Simulation summary

V3Mo (Fm-3m, cubic), (110) surface, slab thickness = 4.2 Å by HSE → WF 4.69 eV
Ru4Ni3 (C2/m, monoclinic), (001) surface, slab thickness = 7.6 Å by GGA-PBEsol → WF 4.86 eV
sodium copper trifluoride (Pnma, orthorhombic), (100) surface, slab thickness = 11.1 Å by LDA (remark: doubtful) → WF 6.42 eV
Cu2MoCl6 (R-3), sheet, 1 layer by r2SCAN+D3(BJ) → WF 6.04 eV
Ni6AuZn5 (P2/m), (001) surface, 18.7 Å film by HSE12 (remark: doubtful: the cell's symmetry or starting geometry may have kept it from a lower structure) → WF 4.69 eV
Hf4InC2Sb, (11-20) slab, roughly 8 angstroms thick, using the ordered phase's crystallographic axes by HSE → WF 3.68 eV
YbHg2, (11-20) slab, around 10 angstroms thick, outermost mercury swapped out for magnesium by GGA-PBEsol → WF 3.74 eV
D022 MoNi3, (100) surface, slab thickness = 3.5 Å by HSE → WF 4.87 eV